Computed values

PBEsol gives FrCsAt2 (P4/mmm) (remark: doubtful) a hole effective mass (harmonic mean over directions) of 0.748 m_e.

LDA gives Bi2AlGaO6 (Cm) (remark: doubtful: it includes the strain energy of another functional's geometry) a ΔH_f of -2.10 eV atom⁻¹.